PBEsol+D3(BJ) run on tetragonal K2SBr5Cl (space group I4mm, #107) (remark: doubtful: the cell and its end members may not have kept one structure) finished: ΔE_mix vs. Fm-3m K2SCl6 and Fm-3m K2SBr6 = 4.409 meV per atom